Calculated properties

compound & system & functional & remark & result \\
\hline
hydroxylated ($\bar{1}$11) surface of monoclinic HfO$_2$ with 2.3 terminal and 2.3 bridging OH groups per nm² & C atom (in a molecule with no bond to the surface; bonded to 3 C and Ru; one of 2 alike) of intact adsorbed Ru(EtCp)2, adsorption density 0.76 nm⁻² & PBEsol ΔSCF on r2SCAN+rVV10 geometries & its lab check passed, but had no case like this & BE(C 1s) relative to E$_{vac}$ of the surface prior to adsorption (single-line experimental calibration) 289.85 eV \\
monoclinic ZrO$_2$(001) hydroxylated to 7.5 bridged OH groups/nm² & C atom (in C4H10Al; bonded to 3 H and C; one of 2 alike) of the adsorbed product of the step O-H* + AlEt3 → O-AlEt2* + C2H6, adsorption density 0.93 nm⁻² & PBEsol ΔSCF on r2SCAN+rVV10 geometries & its lab check passed, but had no case like this; the product may have lower forms & BE(C 1s) relative to E$_{vac}$ of the surface prior to adsorption (single-line experimental calibration) 289.17 eV \\
OSiMe3- and OH-terminated amorphous SiO$_2$ (2.1 and 2.1 per nm², respectively) & C atom (in C5H8O2; bonded to O and 2 C, and to C of the surface) of reacted acetylacetone (enol) (turned into C6H11O2 (with CH3 from the slab, on Si)), adsorption density 0.69 nm⁻² & PBEsol ΔSCF on r2SCAN+rVV10 geometries & its lab check passed, but had no case like this; one small patch, and a learned potential made the glass; the surface is metastable, as it has a lower form; other products may be lower & BE(C 1s) relative to E$_{vac}$ of the surface prior to adsorption (single-line experimental calibration) 291.50 eV \\
bare Cu(100) & C atom (in C2H6Al; bonded to 3 H and Al) of the adsorbed product of the step AlMe3 → AlMe2* + Me*, coverage 0.99 per nm² & PBEsol ΔSCF on r2SCAN+rVV10 geometries & its lab check passed, but had no case like this; the product may have lower forms & C 1s BE (vs. E$_F$, one-point calibration to experiment) 283.36 eV \\
Al$_2$O$_3$ (amorphous, 7.2 surface F per nm²) & C atom (bonded to 3 F and C; one of 2 alike) of intact adsorbed hexafluoroacetylacetone (enol), adsorption density 0.90 nm⁻² & HSE06 ΔSCF on r2SCAN+rVV10 geometries & its lab check passed, but had no case like this; one small patch, and a learned potential made the glass; the surface is metastable, as it has a lower form & BE(C 1s) relative to E$_{vac}$ of the surface prior to adsorption (single-line experimental calibration) 299.33 eV \\
Si(100)-(2×1):F with F–Si–Si–F dimers & C atom (in C2H5O; bonded to 2 H, O and C) of reacted Si(OEt)4 (split into C6H15FO3Si (with F from the slab, with no bond to the surface) and C2H5O (on Si)), adsorption density 0.85 nm⁻² & r2SCAN ΔSCF on r2SCAN+rVV10 geometries & its lab check passed, but had no case like this; other products may be lower & BE(C 1s) relative to E$_{vac}$ of the surface prior to adsorption (single-line experimental calibration) 291.77 eV \\
NH$_2$/NH-terminated β-Si$_3$N$_4$(0001) with 6.0 NH$_2$ nm⁻² and 6.0 NH nm⁻² & C atom (in C5H5Ni; bonded to H, 2 C and Ni; one of 2 alike) of the adsorbed product of the step N-H* + NiCp2 → N-Ni(C5H5)* + CpH, adsorption density 0.67 nm⁻² & HSE06 ΔSCF on r2SCAN+rVV10 geometries & its lab check passed, but had no case like this; the product may have lower forms & BE(C 1s) relative to E$_{vac}$ of the surface prior to adsorption (single-line experimental calibration) 287.47 eV \\
Ge(100)-(2×1):H with H–Ge–Ge–H dimers & C atom (in CH3; bonded to 3 H, and to Ge of the surface) of reacted GaMe3 (split into C2H6Ga (on Ge) and CH3 (on Ge)), adsorption density 0.78 nm⁻² & PBEsol ΔSCF on r2SCAN+rVV10 geometries & its lab check passed, but had no case like this; other products may be lower & BE(C 1s) relative to E$_{vac}$ of the surface prior to adsorption (single-line experimental calibration) 289.00 eV \\
clean NiSi(010) surface (indexed in Pnma with b as the shortest axis) & C atom (in C6H18N3Sn; bonded to 3 H and N; one of 6 alike) of reacted Sn(NMe2)4 (split into C6H18N3Sn (on Ni and Si) and C2H6N (on Si)), adsorption density 0.44 nm⁻² & PBEsol ΔSCF on r2SCAN+rVV10 geometries & its lab check passed, but had no case like this; the thin slab distorts; the surface is metastable, as it has a lower form; other products may be lower & C 1s BE (vs. E$_F$, one-point calibration to experiment) 285.54 eV \\
clean wurtzite ZnO(10$\bar{1}$0) & C atom (in C3H9Si; bonded to 3 H and Si; C-Si 1.86 Å; one of 2 alike) of reacted SiMe3Cl (split into C3H9Si (on O) and Cl (on Zn)), adsorption density 0.75 nm⁻² & HSE06 ΔSCF on r2SCAN+rVV10 geometries & its lab check passed, but had no case like this; other products may be lower & BE(C 1s) relative to E$_{vac}$ of the surface prior to adsorption (single-line experimental calibration) 289.17 eV \\
bare Pt(111) slab & C atom (in CH3; bonded to 3 H, and to Pt of the surface; one of 3 alike) of the adsorbed product of the step AlMe2* → AlMe* + Me* (earlier: AlMe3 monomer dissociates at its bond to Me), adsorption density 0.94 nm⁻² & r2SCAN ΔSCF on r2SCAN+rVV10 geometries & its lab check passed, but had no case like this; one Me had left the Al atom beforehand, which the equation doesn't show; the program warned about the relaxation's electronic state; the product may have lower forms & C 1s BE (vs. E$_F$, one-point calibration to experiment) 282.87 eV \\
bare Al(111) & C atom (in C11H10Co2O5; bonded to O and Co; one of 5 alike) of the adsorbed product of the step CCTBA → CO* + C11H10Co2O5* (CCTBA dissociates at its Co-C bond), coverage 0.91 per nm² & RPBE ΔSCF on r2SCAN+rVV10 geometries & its lab check passed, but had no case like this; the product may have lower forms & C 1s BE (vs. E$_F$, one-point calibration to experiment) 286.37 eV \\
pristine MgO(100) & C atom (bonded to 2 H, C and Ga; one of 3 alike) of intact adsorbed GaEt3, adsorption density 0.71 nm⁻² & r2SCAN ΔSCF on r2SCAN+rVV10 geometries & its lab check passed, but had no case like this & BE(C 1s) relative to E$_{vac}$ of the surface prior to adsorption (single-line experimental calibration) 287.99 eV \\
Ru(0001), with a quarter layer of O in hcp hollows (2×2) & C atom (in CH3; bonded to 3 H, and to Ru of the surface) of reacted Hf(MeCp)2Me(OMe) (split into C13H17HfO (on O) and CH3 (on Ru)), coverage 0.57 per nm² & r2SCAN ΔSCF on r2SCAN+rVV10 geometries & its lab check passed, but had no case like this; other products may be lower & C 1s BE (vs. E$_F$, one-point calibration to experiment) 282.56 eV \\
Si0.5Ge0.5(100)-(2×1), with one H on each dimer atom & C atom (in C5H5Mg; bonded to H, 2 C and Mg; one of 5 alike) of the adsorbed product of the step Si-H* + MgCp2 → Si-Mg(C5H5)* + CpH, coverage 0.82 per nm² & PBEsol ΔSCF on r2SCAN+rVV10 geometries & its lab check passed, but had no case like this; one random arrangement of the alloy; the product may have lower forms & BE(C 1s) relative to E$_{vac}$ of the surface prior to adsorption (single-line experimental calibration) 289.48 eV \\
bare Ta(110) slab & C atom (bonded to 3 H and C; one of 2 alike) of intact adsorbed iPrOH, adsorption density 0.81 nm⁻² & RPBE ΔSCF on r2SCAN+rVV10 geometries & at best metastable, as a reacted form is lower & C 1s BE (vs. E$_F$, one-point calibration to experiment) 285.42 eV \\
Mo(110), with half a layer of O in threefold hollows (2×1) & C atom (bonded to 2 H, O and C; C-O 1.47 Å, C-C 1.51 Å; one of 2 alike) of intact adsorbed Si(OEt)4, coverage 0.89 per nm² & PBEsol ΔSCF on r2SCAN+rVV10 geometries & its lab check passed, but had no case like this; at best metastable, as a reacted form is lower & C 1s BE (vs. E$_F$, one-point calibration to experiment) 286.33 eV \\
bare θ-TaN(0001), ending in Ta & C atom (in C2H6N; bonded to 3 H and N, and to Ta of the surface; one of 2 alike) of reacted SiMe2(NMe2)2 (split into C4H12NSi (on Ta) and C2H6N (on Ta)), adsorption density 1.12 nm⁻² & RPBE ΔSCF on r2SCAN+rVV10 geometries & its lab check passed, but had no case like this; the surface is metastable, as it has a lower form; other products may be lower & C 1s BE (vs. E$_F$, one-point calibration to experiment) 285.74 eV \\
bare Cu2O(111) & C atom (in C13H17HfO; bonded to 3 H and O) of reacted Hf(MeCp)2Me(OMe) (split into C13H17HfO (on O) and CH3 (on Cu)), coverage 0.81 per nm² & r2SCAN ΔSCF on r2SCAN+rVV10 geometries & its lab check passed, but had no case like this; another termination may be more stable; the surface is metastable, as it has a lower form; includes a rearrangement of the slab; other products may be lower & BE(C 1s) relative to E$_{vac}$ of the surface prior to adsorption (single-line experimental calibration) 291.41 eV \\
clean (0001) surface of hexagonal La$_2$O$_3$ & C atom (bonded to 3 H and C; one of 2 alike) of intact adsorbed iPrOH, adsorption density 0.83 nm⁻² & PBEsol ΔSCF on r2SCAN+rVV10 geometries & its lab check passed, but had no case like this; a little less sure, as it converged slowly & BE(C 1s) relative to E$_{vac}$ of the surface prior to adsorption (single-line experimental calibration) 289.54 eV \\
hydroxylated anatase TiO$_2$(001) at a terminal OH coverage of 4.7 nm⁻² & C atom (bonded to 3 H and O; one of 4 alike) of intact adsorbed Hf(OMe)4, adsorption density 0.78 nm⁻² & r2SCAN ΔSCF on r2SCAN+rVV10 geometries & its lab check passed, but had no case like this; the real surface's full reconstruction is left out & BE(C 1s) relative to E$_{vac}$ of the surface prior to adsorption (single-line experimental calibration) 291.79 eV \\